Computed values

| crystal | space group | system | theory | remark | result |
|---|---|---|---|---|---|
| monoclinic HfO2 | - | C on the O site next to interstitial H, charge -1, on the O site with 4 Hf at 2.14 to 2.25 Å, atom: Hf with 6 O at 2.05 to 2.33 Å, 1 C at 2.17 Å and 1 H at 2.17 Å, 2.2 Å from the defect | PBEsol ΔSCF on r2SCAN geometries | such values missed their lab check, which had only other elements; the frozen core may make Hf's shifts 10 to 20% too large | ΔE_B(Hf 4f) relative to the perfect crystal -0.81 eV |
| HfO2 on (110)-oriented GaAs | - | Hf atom (bonded to 6 O at 1.95 to 2.58 Å; 5.7 Å into the amorphous HfO2 from the interface) in a stack | PBEsol ΔSCF on HSE06 geometries | atoms' shifts narrowly missed their lab check; one small model of the interface; a final state kept from drawing electrons into an empty level; the frozen core made Hf's shifts 21% too large in test molecules | hafnium 4f binding energy minus its average over the interior of the amorphous HfO2 layer -0.03 eV; Hf 4f BE shift due to initial-state effects, relative to the average BE inside the a-HfO2 layer -0.07 eV; ΔBE(Hf 4f) from final-state screening (vs. a-HfO2 interior average) 0.04 eV |
| alpha-quartz SiO2 | P3221 | Hf on Si's site next to interstitial O, charge -2, atom: Hf with 5 O at 1.96 to 2.07 Å, part of the defect | PBEsol ΔSCF on r2SCAN geometries | such values missed their lab check, which had only other elements; the frozen core may make Hf's shifts 10 to 20% too large | ΔE_B(Hf 4f) relative to Hf_Si (q = 0) -2.35 eV |
| non-crystalline HfO2 layer over a non-crystalline In3GaZn2O8 underlayer | - | Hf atom (bonded to 6 O at 2.04 to 2.24 Å and 1 Hf at 3.73 Å; 2.1 Å from the defect's centre; 6.0 Å into the amorphous HfO2 from the interface) at an O vacancy (charge 0; 4.4 Å into the amorphous HfO2 from the interface) in a stack | r2SCAN ΔSCF on HSE06 geometries | atoms' shifts narrowly missed their lab check; one small model of the interface; the frozen core made Hf's shifts 21% too large in test molecules | Hf 4f XPS peak shift toward higher binding energy from the average position inside the amorphous HfO2 before the defect is introduced -0.65 eV |